Within DFT (r2SCAN), the Sn-C pair (Sn_Hf–C_O) in baddeleyite-type HfO2 (charge +2, at a 3-fold site of O, C1 symmetry, atom: the defect's C, with 3 O, 1 Sn and 1 Hf as neighbours) is found to have an Einstein frequency along the stiffest axis (all other atoms fixed) of 1024 cm^-1, a second-highest vibrational wavenumber from the single-atom partial Hessian (all other atoms frozen) of 801 cm^-1 and a ν̃_E (softest axis, all other atoms fixed) of 744 cm^-1.